1. Ni5Mg4Ga (P4/m): DFT-LDA average DOS within approximately ±0.2 eV of the Fermi level 0.596 states/eV per atom
2. YAl3N4 (Pm-3m, no. 221), at the lattice parameters of ScAl3N4: GGA-PBE mh* (harmonic average over directions) 0.424 m_0
3. KFe2Se2 (I4/mmm, no. 139), under 1.5 GPa: RPBE (remark: doubtful) atomic volume 19.8 Å^3/atom
4. KNbO3 (P4mm), +2.4% uniaxial strain along [100]: PBEsol+D3(BJ) lowest optical-branch frequency at the BZ center (negative for an imaginary mode) -249.9 cm^-1, mean high-frequency relative permittivity 6.056, orientationally averaged refractive index in the long-wavelength limit 2.461; vs observed: unstrained KNbO3 (Amm2): electronic permittivity 4.5 (single crystal, at 1060 nm, square of refractive index at 1.06 um), refractive index 2.2 (single crystal, at 633 nm)
5. FeNbS4 (P-6m2): DFT-LDA ΔEf -0.91 eV per atom
6. Cd4HgZnS6 (Cm), at 2 GPa: GGA-PBE longest Hg–X distance (X = first-shell neighbor) 2.556 Å, dilatation ΔV/V -3.308 %
7. ordered GaTe0.5S0.5 (P4/mmm, no. 123), under 1 GPa: GGA-PBEsol average DOS within approximately ±0.2 eV of the Fermi level 0.311 states/eV per atom, average Fermi velocity 9.569 10⁵ m/s
8. CdSnO2 (Imma): PBE+D3(BJ) calculated lowest direct bandgap 1.003 eV